* Si<sub>8</sub>GeC<sub>5</sub>Sn<sub>2</sub> (P3m1): PBE (remark: doubtful: the cell and its end members may not have kept one structure) Si<sub>4</sub>Ge<sub>3</sub>Sn–Si<sub>4</sub>C<sub>3</sub>Sn mixing energy (P3m1 endmembers as reference) 29.29 meV/atom